Calculated properties

compound & case & method & remark & shortest adsorbate–surface O–Ru distance [Å] \\
\hline
O$_{2}$ on (1×1)-H/Ru(0001), H at fcc sites & adsorbed without dissociation, 0.99/nm² & rev-vdW-DF2 & at best metastable, as a reacted form is lower in r2SCAN+rVV10; a bond of the surface opens & 2.03 \\